Calculations on a neutral Fe vacancy defect (next to 8 Fe, 2 Ni and 2 Pt) in Fe9PtPdNi (#6) (24-site supercell, all Δμ = 0 relative to the elemental phases) with PBEsol yield a formation energy of 1.66 eV.